Calculated properties

HISS predicts that orthorhombic V4O9 (Pnma, #62) (+0.5% uniaxial strain along [010]) has a largest local spin magnetic moment μ_spin of 0.828 Bohr magnetons, a ΔE vs. the undeformed cell of 0.254 meV atom⁻¹ and an axial stress under uniaxial loading (tensile positive) of 1.472 GPa.

SevenNet-l3i5 (machine-learned potential) predicts that rhombohedral Mo2TaC2 (R-3m, #166) has a shear modulus (VRH average) of 100.7 GPa, an E_VRH of 270.4 GPa, a C11 of 423.3 GPa, a C12 of 201.8 GPa, a C13 of 230.6 GPa and a C33 of 415.9 GPa.

PBEsol gives tetragonal GaIn2PtZr4 (I4mm, #107) an E_f of -0.57 eV/atom.

r2SCAN+rVV10 predicts that rhombohedral SbBTe (R-3m, #166) has a volume of 21.2 Å^3/atom.

r²SCAN gives monoclinic Al2Ti2C3 (C2/m, #12) (+6.75% shear strain between [001] and [010]) a D(E) averaged from about 0.2 eV below to about 0.2 eV above EF of 0.323 states/eV per atom, a ΔE vs. the undeformed cell of 17.91 meV atom⁻¹ and a shear stress of 7.471 GPa.

r²SCAN predicts that tetragonal Ta4N5 (I4/m, #87) (-1% biaxial strain in the (100) plane) has a lattice parameter c of 4.229 Å, a D_calc of 13.24 g cm⁻³, an average nearest-neighbor distance ⟨dNN⟩ of 2.092 Å, a min. Ta–1NN distance of 2.061 Å, a longest Ta bond length in the first coordination shell of 2.215 Å and a (100) out-of-plane strain of 0.578 %. In experiments on unstrained Ta4N5 (tetragonal, I4/m), a = 6.84, c = 4.241 Å.

vdW-DF2 gives tetragonal BiScCd (P4/nmm, #129) a volume of 29.7 Å^3/atom.

r2SCAN+D3(BJ) predicts that triclinic C4H10N4Se2 (P-1, #2) (at 4 GPa) (remark: doubtful: the cell isn't fully relaxed) has a computed minimum direct band gap of 3.011 eV.

HSEsol predicts that RuNi2Al3 (P-3m1) has a lowest zone-center optical phonon frequency (negative if imaginary) of 156.7 1/cm.

r²SCAN predicts that trigonal Zr3Hf2N4 (P-3m1, #164) (-1.5% biaxial strain in the (0001) plane) (remark: doubtful) has a ΔE vs. the undeformed cell of 9.024 meV atom⁻¹.

PBEsol predicts that PtCu3Al (Imm2) (+3.38% shear strain between [001] and [100]) has a D(E) averaged from about 0.2 eV below to about 0.2 eV above EF of 0.311 states/eV per atom, a ΔE vs. the undeformed cell of 2.373 meV atom⁻¹ and a shear stress of 1.792 GPa.

PET-OMAD-S (machine-learned potential) gives rhombohedral Sn2Pb2MgS5 (R3m, #160) a volume of 23.2 Å^3/atom.

optB88-vdW gives monoclinic C3H9ClSi (P21/m, #11) a computed E_gap of 5.79 eV.

r²SCAN gives tetragonal Cu2Sc2Ba3O5S2 (I4/mmm, #139) (+1% biaxial strain in the (110) plane) an orientationally averaged effective hole mass (harmonic average) of 1.287 m_0, a ΔE vs. the undeformed cell of 1.585 meV atom⁻¹ and an average in-plane normal stress (+ tensile, − compressive) of 1.723 GPa.

r²SCAN predicts that monoclinic Si3CS8 (C2, #5) has an avg. 1NN shell distance (S site) of 2.036 Å.

PET-OMat-S (machine-learned potential) gives rhombohedral Ga13C2 (R-3m, #166) a volume of 20.5 Å^3/atom.